crystal; space group; theory; E_f [eV per atom]
AgGaSeTe; I212121; PET-OMat-S (machine-learned potential); -0.4